Computed values

Compound	Symmetry	Case	Functional	Result
Mo1 Nb1 S2 Se2	P3m1, No. 156	biaxially strained by +1.6% in the (0001) plane	PBE+D3(BJ)	calculated electronic band gap 0.0 eV
NaYZr2O6	Amm2	-	DFT (PBE)	m<sub>h</sub>* (harmonic average over directions) 1.749 mₑ